Simulation summary

r²SCAN run on SrMo2SnAs6 in No. 2 finished: E_form = -0.39 eV atom⁻¹
r²SCAN run on Pt2WO5 in No. 166 finished: E_form = -1.16 eV atom⁻¹